Q: What does rev-vdW-DF2//r2SCAN+rVV10 give for CoCp2 adsorbed on amorphous Si3N4 with 4.3 NH2 and 4.3 NH per nm² (associative (non-dissociative) adsorption at 0.86 nm⁻²) (remark: not checked against measurements; one small patch, and a learned potential made the glass; the surface is metastable, as it has a lower form)?
A: The adsorption energy E_ads (negative = exothermic) is -0.62 eV.